DFT results

PET-OMat-S (machine-learned potential) predicts that tetragonal GaInN2 (P-4m2) (+2% biaxial strain in the (100) plane) has a V/N of 14.2 Å³ per atom.